Simulation summary

We ran TM on Ba2Pt intermetallic [R-3m, no. 166] and found that its theoretical band gap is 0.0 eV.